| crystal | space group | theory | result |
|---|---|---|---|
| YBiO3 | Pnma, #62 | r2SCAN shifted to the HSE06 gap + spin-orbit coupling | threshold energy for direct absorption of 1 per micrometer 3.82 eV; calculated absorption onset energy minus bandgap 0.28 eV; threshold energy for direct absorption of 10 per micrometer 3.98 eV; direct-transition absorption coefficient α(589 nm) 0.00 per μm; ideal solar conversion efficiency of a 0.5 micron thick PV cell without phonon-assisted absorption 0.4 % |
| YCoFeO5 | P21/c, #14 | r2SCAN+U | Vzz at the Fe nucleus 5.67 ×10²¹ V/m²; EFG asymmetry (Fe) 0.25 |
| Rb6HgBr8 | R-3, #148 | r2SCAN+rVV10 | Vzz at the Rb nucleus 1.67 ×10²¹ V/m²; EFG asymmetry (Rb) 0.92; absolute value of the nuclear quadrupole coupling constant of rubidium 5.40 MHz; position of the highest-frequency peak in the rubidium NQR spectrum 3.05 MHz |
| BaAu(HF2)F4 | P-1, #2 | r²SCAN | Vzz at the Ba nucleus 6.18 ×10²¹ V/m²; EFG asymmetry (Ba) 0.46; absolute value of the nuclear quadrupole coupling constant of barium 35.2 MHz; position of the highest-frequency peak in the barium NQR spectrum 18.2 MHz; Vzz at the H nucleus 0.67 ×10²¹ V/m²; EFG asymmetry (H) 0.07 |
| Cu3Ag2Au3 | Immm | r²SCAN | Vzz at the Ag nucleus 1.25 ×10²¹ V/m²; EFG asymmetry (Ag) 0.72 |
| Mg2CuZn3 | P63/mmc | r²SCAN | real permittivity ε′ at 633 nm -21; imaginary part of the dielectric constant at a wavelength of 633 nm 25 |
| Ti2Pt3Cu4 | C2/m | r²SCAN | V/N 13.7 Å³/atom |
| Y4ZnSb | F-43m | r²SCAN | minimum yttrium–zinc bond distance d_min 3.03 Å; minimum yttrium–antimony bond distance d_min 3.04 Å |
| C2H7BF4N4O | P21/c, #14 | r2SCAN+rVV10 | heat of formation -1.20 eV atom⁻¹ |
| Ca2Pt2ZnAl | Ibam, #72 | r²SCAN | free-carrier plasma frequency 4.38 eV; vF,rms 6.08 ×10⁵ m/s; electrical resistivity times electron MFP 16.8 ×10⁻¹⁶ Ω m²; ωp,min 2.28 eV; ħω_p (max) 5.20 eV; electrical resistivity times electron mean free path (ρ·λ) for transport along the best axis 12.2 ×10⁻¹⁶ Ω m² |
| Pd9Au2Sb | P4/mmm, #123 | r²SCAN | Im ε_inter at ħω = 0.5 eV 142; Im ε_inter at ħω = 0.75 eV 83; Im ε_inter at ħω = 1 eV 49; Im ε_inter at ħω = 1.25 eV 35; Im ε_inter at ħω = 1.5 eV 28; Im ε_inter at ħω = 2 eV 18 |
| MnZr4(PO4)6 | R-3 | r2SCAN+U | in-plane electron effective mass m*ab 15 m_e; effective mass of electrons along the crystallographic c axis 5.6 m_e |
| NiAs-type CrTe | P63/mmc | r²SCAN | maximum ρλ over the transport axes 35.8 ×10⁻¹⁶ Ω m²; transport spin polarization Pt 100 % |
| CrMnCoGa | F-43m | r²SCAN | net spin moment 0.28 Bohr magnetons per atom |
| TiNbGaAl | Pmmm, #47 | r²SCAN | real permittivity ε′ at 633 nm -2.0; imaginary part of the dielectric constant at a wavelength of 633 nm 16 |
| Mn2TiSn | Fm-3m | r²SCAN | manganese 3d density of states at the Fermi energy per eV per manganese atom 0.66; titanium 3d density of states at the Fermi energy per eV per titanium atom 0.55; tin 5s density of states at the Fermi energy per eV per tin atom 0.018; tin 5p density of states at the Fermi energy per eV per tin atom 0.27 |